First-principles data

We ran B3LYP-D4/C-PCM with no outer waters on the neutral complex [Ru(HO2)2(OH)(H2O)3] in water (octahedral, doublet, ligand bound by 2 O, protonated at O ×2; ligand, in any protonation state: peroxide) and found that its highest ν_harm is 3808 cm^-1.
When [Au(C3H4N2)(H2O)3]³⁺ dissolved in water (square planar, singlet, ligand bound by 1 ring N, protonated at ring N; ligand, in any protonation state: imidazole) is calculated with B3LYP-D4/C-PCM with no outer waters, the highest ν_harm is 3707 cm^-1.
When the neutral complex [NiCl2(H2O)4] in water (octahedral, triplet) is calculated with B3LYP-D4/C-PCM with no outer waters, the highest ν_harm is 3810 cm^-1.
When C7H5N2(1−) (solvent: water) (singlet; ligand, in any protonation state: benzimidazole) is calculated with B3LYP-D4/C-PCM with no outer waters, the highest ν_harm is 3183 cm^-1.